Computed values

Crystal; Space group; Method; Calculated least direct gap [eV]
monoclinic Y2Ti2O7; C2/m; DFT-PBEsol; 4.00